Within PBEsol, KLuSe2 [P-3m1] (-2% biaxial strain in the (10-10) plane) (remark: without LO-TO splitting) is found to have an ω_max(Γ) of 185 1/cm.

Within PBEsol, Ag1 Al1 S4 Sn1 [I4̄, no. 82] ((001)-plane biaxial strain: -0.8%) (remark: without LO-TO splitting) is found to have an ω_max(Γ) of 439 1/cm.